DFT results

When CrGe2 in Pnma, no. 62 is calculated with r²SCAN, the avg. Bader charge (Cr) is 0.69 e and the avg. Bader charge (Ge) is -0.35 e. We ran r²SCAN on Cu5Zn4Ga in P4/mmm, no. 123 and found that its avg. Bader charge (Cu) is -0.17 e, its avg. Bader charge (Zn) is 0.18 e and its avg. Bader charge (Ga) is 0.15 e. We ran r²SCAN on Ni2CoGe in I4/mmm, no. 139 and found that its avg. Bader charge (Ni) is -0.10 e, its avg. Bader charge (Co) is 0.12 e and its avg. Bader charge (Ge) is 0.08 e. When Al4Sb2O9 in Pbam, no. 55 is calculated with r²SCAN, the avg. Bader charge (Al) is 2.58 e, the avg. Bader charge (Sb) is 1.99 e and the avg. Bader charge (O) is -1.59 e. When K3Ag2NiBr9 in P2_1/m, no. 11 is calculated with r²SCAN+U+rVV10, the avg. Bader charge (K) is 0.88 e, the avg. Bader charge (Ag) is 0.65 e, the avg. Bader charge (Ni) is 0.99 e and the avg. Bader charge (Br) is -0.55 e. When ScMgHfAg in P4mm, no. 99 is calculated with r²SCAN, the avg. Bader charge (Sc) is 1.28 e, the avg. Bader charge (Mg) is 1.36 e, the avg. Bader charge (Hf) is -1.24 e and the avg. Bader charge (Ag) is -1.40 e. When CsAuI2Br in I4/mmm, no. 139 is calculated with r²SCAN+rVV10, the avg. Bader charge (Cs) is 0.85 e, the avg. Bader charge (Au) is 0.16 e, the avg. Bader charge (I) is -0.27 e and the avg. Bader charge (Br) is -0.47 e. When ordered Cs0.5Rb0.5TlCl2 in P2/m, no. 10 is calculated with r²SCAN+rVV10, the avg. Bader charge (Cs) is 0.84 e, the avg. Bader charge (Rb) is 0.86 e, the avg. Bader charge (Tl) is 0.73 e and the avg. Bader charge (Cl) is -0.79 e.